compound  space group  method  remark  result
Ge6S2Te3Se  Cm  LDA  doubtful  harmonic mean of the directional hole effective masses 0.211 m_e
CaHfPt2  P4/mmm  AM05  -  theoretical electronic band gap 0.00 eV